DFT results

compound & symmetry & case & theory & remark & result \\
\hline
Hf$_2$OsIn$_3$ & P6$_3$/mmc & - & GGA-PBEsol & - & mean density of states in a window of roughly ±0.4 eV centred on E$_F$ 0.658 states/eV per atom; VRH shear modulus G 65.61 GPa; Hill Young's modulus E$_H$ 170.5 GPa; single-crystal elastic constant C11 205.8 GPa; single-crystal elastic constant C12 110.4 GPa; single-crystal elastic constant C13 96.03 GPa \\
Y2CrFeIn & Pmmm & 1 + 1 superlattice & r²SCAN & - & E$_{form}$ 0.07 eV/atom \\
Co$_2$Cu$_3$Pd$_3$ & Pmmn & 2/2 superlattice & MACE-MPA-0 (machine-learned potential) & - & E$_{form}$ 0.08 eV/atom \\
AlGaSnBi$_2$ & P4/mmm & 2/2 superlattice & r²SCAN & doubtful: it relaxed to a cell whose proportions differ from the given one's by over 8% & volume per atom 27.2 Å³/atom \\